Simulation summary

With r2SCAN meta-GGA, we obtain for P at the Σ7 symmetric tilt GB with (321) boundary plane and [-111] rotation axis in fcc Ir (best interstitial site found, one segregated atom per 0.83 nm² of boundary plane) (remark: this method missed its lab check) a solute binding energy relative to a substitutional site in bulk Ir, negative if bound of -1.91 eV.

Calculations on Th at the Ir(111)/TaN(0001) coincidence interface with Ta-terminated WC-type TaN (substituting on the most open Ir site, one solute atom per 1.02 nm², matched at 16:13 surface cells, rotated by 13.9°, TaN strained by 2.7% and 2.7%) with r2SCAN meta-GGA (remark: not checked against measurements; an idealized interface, with no sites tried inside the TaN) yield a solute binding energy relative to a substitutional site in bulk Ir, negative if bound of 1.07 eV.

Calculations on Th at the coincidence interface of Ir(111) with β-Si3N4(0001) (one solute atom per 1.60 nm², matched at 25:3 surface cells, rotated by 30°, Si3N4 strained by 3.2% and 3.2%) with RPBE (remark: not checked against measurements; an idealized interface, with no sites tried inside the Si3N4) yield a solute binding energy at the most stable site relative to a substitutional site in bulk Ir, negative if bound of -5.03 eV.

With r2SCAN meta-GGA, we obtain for the F impurity at a coherent Ir(111)–Ru(0001) interface (solute replaces Ir, solute–interface distance 0.2 Å, concentration 1 atom per 0.77 nm², surface meshes matched 1:1, azimuthal rotation 0°, epitaxial strains in Ru of 0.5% and 0.5%) (remark: not checked against measurements; an idealized interface, with no sites tried inside the Ru) a solute binding energy relative to a substitutional site in bulk Ir, negative if bound of -0.43 eV.

With r2SCAN meta-GGA, we obtain for O at the coincidence interface of Ir(111) with Si-terminated 3C-SiC(111) (substituting on the most open Ir site, one solute atom per 0.77 nm², matched at 4:3 surface cells, rotated by 30°, SiC strained by 1.9% and 1.9%) (remark: not checked against measurements; an idealized interface, with no sites tried inside the SiC; the solute relaxes over 1 Å off that site) a solute binding energy relative to a substitutional site in bulk Ir, negative if bound of -1.99 eV.

Calculations on P at the coincidence interface of Ir(111) with Ti-terminated TiN(111) (one solute atom per 1.02 nm², matched at 16:13 surface cells, rotated by 13.9°, TiN strained by 0.8% and 0.8%) with RPBE (remark: not checked against measurements; an idealized interface, with no sites tried inside the TiN) yield a solute binding energy at the most stable site relative to a substitutional site in bulk Ir, negative if bound of -0.98 eV.

Calculations on Ti at the coincidence interface of Ir(111) with O-terminated α-quartz SiO2(0001) (substituting for Ir 0.6 Å from the interface plane, towards the SiO2, one solute atom per 0.83 nm², matched at 13:4 surface cells, rotated by 13.9°, SiO2 strained by -0.4% and -0.4%) with r2SCAN meta-GGA (remark: not checked against measurements; an idealized interface, with no sites tried inside the SiO2; the partner has distorted; the solute relaxes over 1 Å off that site) yield a solute binding energy relative to a substitutional site in bulk Ir, negative if bound of -1.75 eV.

Calculations on Cl at the coincidence boundary between Ir (111) and hexagonal wurtzite AlN (000-1) terminated by N (solute occupying an Ir site 1.7 Å from the interface plane, one per 0.77 nm², surface cells matched 4:3, rotated by 30°, AlN strained 1% and 1%) with r2SCAN meta-GGA (remark: not checked against measurements; an idealized interface, with no sites tried inside the AlN; the solute relaxes over 1 Å off that site) yield a solute binding energy relative to a substitutional site in bulk Ir, negative if bound of -2.07 eV.